Simulation summary

1. unsupported w-AlN(10-10) film (P6_3mc, 6 cation layers), p(3×2), clean surfaces, 1 Ga on Al sites per 92 Å², dopants one cation layer below the surface: PBEsol on r2SCAN+rVV10 geometries (remark: not checked against measurements) solution energy (taking up wurtzite GaN and giving off wurtzite AlN) 0.028 eV per Ga, ΔE_vac(doped) − ΔE_vac(undoped) with ΔE_vac taken as dopant-side face minus far face 0.00 eV
2. monolayer HfSSe on monolayer SnS2, S-Hf-Se from the bottom, in AbC AbC stacking, atomic planes listed from the bottom, A/B/C for anions, layers strained to share one in-plane unit cell: HSE06 on r2SCAN+rVV10 geometries (remark: not checked against measurements) valence-band maximum (VBM) at Γ vs. vacuum above the slab -6.333 eV, layer-projected weight of the valence band maximum (VBM) on layer 1 from the bottom 0.00 %, layer-projected weight of the valence band maximum (VBM) on layer 2 from the bottom 100 %, conduction band minimum at M relative to the top vacuum level -5.039 eV, layer-resolved CBM weight (layer 1, numbered bottom to top) 56 %, layer-resolved CBM weight (layer 2, numbered bottom to top) 44 %
3. Hf0.5Zr0.5O2/SiO2/Si(001), O atom (bonded to 1 Si at 1.65 Å, 1 Hf at 2.08 Å and 1 Zr at 2.33 Å; 2.2 Å from the defect's centre; 0.3 Å into the amorphous SiO2 from the SiO2/Hf0.5Zr0.5O2 interface nearest the channel's lower face) at an O vacancy (charge +1; spin moment 1 μB; 0.1 Å into the amorphous SiO2 from the SiO2/Hf0.5Zr0.5O2 interface nearest the channel's lower face) in a stack: hybrid DFT (HSE06) (remark: one small model of the interface) oxygen partial atomic charge (IAO scheme, ground state) -0.85 e
4. HBr-covered Si(111)-(2×2) adatom–rest-atom reconstruction (5.9 HBr per nm², starting from the bare surface), simulation cell with a 1.53 nm² cross-section parallel to the surface: r2SCAN+rVV10 (remark: a rebuilt layer, which a real surface needn't reach; from a provisional projection) mean H-Si ICOHP for added hydrogen bonded to 1 Si -6.07 eV, mean ICOBI per H–Si bond, added H with 1 Si neighbors 0.92
5. α-cristobalite SiO2(101) slab bearing 4.9 single silanols (≡Si-OH) per square nanometer of surface, gain peak (mostly the symmetric C-H stretch of CH3 bonded to Si) in the infrared difference spectrum (after less before, reacting groups only, field normal to the surface, 20 cm-1 line width) of the step O-H* + SiMe3(NMe2) → O-SiMe3* + HNMe2, cell covering 1.6 square nanometres: r2SCAN+rVV10 (remark: such values missed their lab check in r2SCAN+rVV10; the product may have lower forms) band position (harmonic approximation) 3012 cm⁻¹
6. gas-phase ligand-exchange reaction ReCl5 + Zn(C2H5)2 → Re(C2H5)Cl4 + Zn(C2H5)Cl: r2SCAN-D4//ωB97X-D3(BJ) (ωB97X-V for some structures) (remark: not checked against measurements; strong spin-orbit coupling is left out) enthalpy of reaction at 298 K -109.8 kJ mol⁻¹
7. HfZrO4 (space group Pc), Sr on Hf's site next to interstitial H, an ordered alloy, in its lowest form at each charge: hybrid DFT (HSE06) (remark: not checked against measurements) ΔE^f (q = -1, EF = Ev, hydrostatic, ΔV/V0 = -1.5%) 304 meV, ΔE^f (q = -1, EF = Ev, hydrostatic, ΔV/V0 = +1.5%) -294 meV, ΔE_form (-2% biaxial strain, (001) plane, q = -1, EF at VBM) 512 meV, ΔE_form (+2% biaxial strain, (001) plane, q = -1, EF at VBM) -481 meV, change in defect formation energy at -1% strain under uniaxial stress along [100], charge state -1, Fermi level at the VBM 58 meV, change in defect formation energy at +1% strain under uniaxial stress along [100], charge state -1, Fermi level at the VBM -55 meV
8. Ru (elemental ruthenium) (space group Fm-3m), isotropic in-plane tensile strain, (111) orientation, out-of-plane lattice spacing optimized: DFT (r2SCAN) (remark: run without spin, though a magnetic state lies lower at the highest stress; past the first instability in r2SCAN) volumetric strain under a biaxial strain of 15% 21.5 %, volumetric strain under a biaxial strain of 16% 22.1 %
9. clean Rh(111) single-crystal surface, ordered monolayer of the carboxylic acid C13H10O2 (R-COOH → RCOO* + ½ H2, R = biphenyl-4-yl), surface density 4.6 molecules per nm², 2 in each cell: r2SCAN+rVV10 on rev-vdW-DF2 geometries (remark: not checked against measurements) reaction energy per molecule relative to the uncoated surface and gas-phase molecules (negative = favorable) -1.74 eV, work function Φ of the uncoated substrate 5.25 eV
10. 3C-gallium monophosphide, Te-N pair (Te_P–N_P), charge +1, atom: N with 4 Ga at 2.01 to 2.07 Å, part of the defect: PBEsol ΔSCF on r2SCAN geometries (remark: such values missed their lab check; one k-point can split like atoms by about 0.3 eV) ΔEB(N 1s) relative to N_P (q = 0) 0.31 eV
11. one Na atom on free-standing pristine monolayer 1H-WSe2, at 6% biaxial tension: r2SCAN+rVV10 (remark: this method missed its lab check) E_ads at the most favorable site, referenced to the isolated atom, positive for binding 1.70 eV, ΔETS for atom permeation, referenced to the gas-phase atom 1.26 eV, ΔE at the most stable site vs. bulk Na -0.57 eV, energy relative to bulk Na at the transition state for passing through 2.39 eV
12. β-gallium sesquioxide (space group C2/m), Se at the O position, O site, CN = 3 (Ga), d_avg = 1.91 Å, M = 0 μB (q = +4), 1 μB (q = +3), metastable at q = +4: hybrid DFT (HSE06) (remark: it has rearranged away from the named sites; one charge is never the lowest (negative U); an unsure charge correction; the carrier changes its orbital on the way; such barriers missed their lab check, and real ones can be far lower) Marcus barrier for electron capture in charge state +4 0.03 eV
13. amorphous phase of InGaZnO4, reaction Zn-O + HCl → Zn-Cl + H-O of one molecule with one Zn-O bond, min. found across such bonds: PBE0-D3(BJ) on r2SCAN+rVV10 geometries (remark: the same calculation in r2SCAN+rVV10 missed its lab check on reaction energies; a learned potential made the glass; the search is unsure in glasses with a metal; the attacked bond doesn't fully break) net reaction energy E_rxn (reference: molecule in vacuum and empty glass matrix, negative values favorable) -1.13 eV
14. [Au(C2H4O2)(OH)(H2O)2]²⁺ + C2H3O2⁻ = [Au(C2H3O2)2(H2O)2]⁺ + H2O (aqueous), ligand, in any protonation state: acetate: r2SCAN-D4/SMD//B3LYP-D4 with no outer waters (remark: the same calculation in ωB97M-V/SMD missed its lab check; the method's mean absolute error on like measurements is 10.1 log units) log10 of the stability constant at 25 °C 21.4
15. amorphous In-Ga-Zn oxide (In:Ga:Zn = 1:4:1), O atom (bonded to 1 In, 1 Ga and 1 Zn; 2.57 Å from the defect) at interstitial H (charge -1; as a hydroxyl; nearest metals Ga at 2.5 Å, Ga at 2.6 Å, In at 2.8 Å, Ga at 2.8 Å and Ga at 3.6 Å): LAK on r2SCAN geometries (remark: such values missed their lab check; a learned potential made the glass; metals trap two of the electrons, and in HSE06 such forms are almost never as stable as charge +1) electric quadrupole coupling constant C_Q of the O-17 nucleus 4.98 MHz
16. hafnon (hafnium(IV) silicate), Ru at the Si position: r2SCAN with HSE06 band edges (remark: less sure for a partly filled d or f shell; a charge may not be stable; the carriers may be the host's own; the host's gap may be too narrow) (3+/2+) thermodynamic transition level above the valence band edge 0.21 eV, (3+/2+) thermodynamic transition level below the conduction band edge 7.04 eV
17. polar orthorhombic hafnium(IV) oxide (space group Pca21), Si-Sc pair (Si_Hf–Sc_Hf), charge -2, spin 1/2, about C1 symmetry, nucleus: O with 3 Hf at 2.07 to 2.18 Å, 2.58 Å from the atom with the most spin: r2SCAN on HSE06 geometries (remark: the electron may be partly the host's own) ¹⁷O CQ 1.51 MHz, local spin population from Voronoi analysis 0.032 electrons
18. non-crystalline In–Ga–Zn oxide with [In]:[Ga]:[Zn] = 1:2:1, O atom (bonded to 2 In and 1 Ga; 2.89 Å from the defect) at interstitial H (charge -1; as a hydroxyl; nearest metals In at 2.7 Å, In at 2.9 Å, Ga at 3.1 Å, Ga at 3.2 Å and In at 3.2 Å): DFT (r2SCAN) (remark: not checked against measurements; a learned potential made the glass; metals trap two of the electrons, and in HSE06 such forms are almost never as stable as charge +1; includes a lasting rearrangement of the glass; without the cell's charged background, about 0.2 eV higher per unit of positive charge; with the core hole its sign may differ) initial-state O 1s binding energy relative to the average for oxygen in the defect-free film -0.32 eV, initial-state contribution to the O 1s binding energy shift, referenced to the same atom with no defect present 0.01 eV
19. the reaction Ir(C2H4)2(Cp)* → Ir(cyclo[CCHCHCHCH])(C2H4)2* + H* on Ir(100): optB88-vdW//rev-vdW-DF2 (remark: this method puts whole depositions too far uphill; an adsorbate's ring lies on the surface, and has nearly left its metal) reaction energy relative to isolated adsorbed species, without coadsorbate interactions -3.32 eV
20. bulk GaAs (F-43m) in which 3.12% of the gallium sites are occupied by calcium (impurity density 6.9×10²⁰ cm⁻³), periodically repeated neutral dopants, lattice constants fixed at the undoped r2SCAN values, no SOC: HSE06 on r2SCAN geometries (remark: not checked against measurements) number of mobile holes per impurity atom 1, calculated host bandgap before doping 1.304 eV
21. β-Si3N4(0001) terminated with 6.0 NH2 and 6.0 NH groups per nm², reaction N-H* + Ti(OMe)4 → N-Ti(OMe)3* + MeOH (first ligand exchange), calculated in a cell of 1.50 square nanometers: r2SCAN+rVV10 (remark: this method missed its lab check on barriers) intrinsic activation energy (adsorbed state to transition state) 0.71 eV, transition-state energy relative to the separated reactants -0.27 eV, reverse activation barrier Ea,r with respect to the adsorbed products 0.23 eV, overall barrier Eb (biggest climb from any state to a downstream state, up to and including desorption) 1.07 eV
22. gas-phase oxidative addition of N2H4 to Pt(CH3)2(CO) to form Pt(CH3)2(NH2)2(CO): PW6B95-D3(BJ)//ωB97X-D3(BJ) (remark: the same calculation in ωB97M-V missed its lab check on activation energies; spin-contaminated) ΔH‡(298 K) relative to separated reactants on the singlet surface 137.5 kJ mol⁻¹
23. dissociation of adsorbed Ta(CH3O)5(NH) to adsorbed Ta(CH3O)5 and NH on N-terminated ε-TaN(10-11): harmonic transition-state theory on r2SCAN+rVV10//rev-vdW-DF2 (remark: the same calculation in rev-vdW-DF2 missed its lab check on barriers; a much lower path may exist) 200 °C forward rate constant, log10(k/s⁻¹) -5.2, 300 °C forward rate constant, log10(k/s⁻¹) -1.8, 400 °C forward rate constant, log10(k/s⁻¹) 0.6, log10 of the reverse rate coefficient in s⁻¹ per surface site at 300 °C, for unit coverages of the reacting species -11.1
24. solid Cr(C10H21O)3O (C10H21O has SMILES CC(C)(C)C(C)([O-])C(C)(C)C), C2/c phase, molecular solid, 4 formula units in each primitive cell: rev-vdW-DF2 ρ_calc 1.159 g/cm³, unit cell dimension along the unique axis 8.182 Å